Within r2SCAN+rVV10, the reaction RuO4 → RuO3* + O* (dissociative adsorption) on clean Ru(0001) (A = 1.01 nm² per surface cell) (remark: not checked against measurements) is found to have a best-site reaction energy, separated reactants to product (best of the sites found) of -6.00 eV. The reaction O-H* + Ru(acac)2(CO)2 → O-Ru(acac)(CO)2* + Hacac (Ru(acac)2(CO)2 = bis(acetylacetonato)dicarbonylruthenium) on amorphous SiO2 with 4.1 OH per nm² (1.45 nm² cell) was studied in rev-vdW-DF2//r2SCAN+rVV10 (remark: not checked against measurements; one patch of a glass that a learned potential made; the slab has a lower form), where its reaction energy to the adsorbed products, relative to the separated reactants equals -0.79 eV, its energy of the separated products relative to the separated reactants equals 1.00 eV, its reaction energy including product desorption, relative to the separated reactants, with the surface annealed equals 0.75 eV and its desorption energy of the gaseous by-product equals 1.79 eV. Within optB88-vdW//rev-vdW-DF2, the reaction CH2C(C)CH* → CHC(C)CH* + H* on Mo(111) (remark: not checked against measurements) is found to have a reaction energy for separately adsorbed reactants and products of -0.12 eV. Within r2SCAN+rVV10//rev-vdW-DF2, dissociation of adsorbed CH3NH2 into adsorbed CH3NH and an adsorbed H atom on Si-terminated MnP-type RhSi(011) (axes b < a < c) (remark: not checked against measurements) is found to have a reaction energy for separately adsorbed reactants and products of 0.08 eV. Within rev-vdW-DF2//r2SCAN+rVV10, the reaction Ru(tmm)(CO)3 → Ru(tmm)(CO)2* + CO* (Ru(tmm)(CO)3 = tricarbonyl(trimethylenemethane)ruthenium) at a full inhibitor layer of methanethiol (bound by MeSH → CH3S* + ½ H2; 6.2 per nm²) on TiN(100) (clean surface) (A = 1.78 nm² per cell) (remark: not checked against measurements) is found to have a reaction energy to the adsorbed products, relative to the separated reactants of 1.14 eV. The reaction F* + H* → HF(g) (recombinative desorption) at two bonded surface atoms (Si-F and Si-H) on H/Si(110) surface, H-covered everywhere but the reaction site (A = 1.25 nm² per surface cell) was studied in r2SCAN+rVV10 (remark: not checked against measurements), where its reaction energy ΔEr to the isolated products equals 3.31 eV, its pre-desorption reaction energy (to adsorbed products) equals 3.02 eV and its desorption energy of the gaseous product equals 0.29 eV. the reaction Ir(hfac)* → Ir* + hfac* on Ir(211) (hfac: hexafluoroacetylacetonate) was studied in rev-vdW-DF2 (remark: this method puts whole depositions too far uphill), where its reaction energy for separately adsorbed reactants and products equals 0.00 eV.